Calculated properties

| Compound | Symmetry | System | Functional | Remark | Formation energy (charge +2, Fermi level at VBM) [eV] |
|---|---|---|---|---|---|
| Bi12TiO20 | I23 | interstitial O, in the growth that favours it most | r2SCAN with HSE06 band edges | further charges may be stable | 0.12 |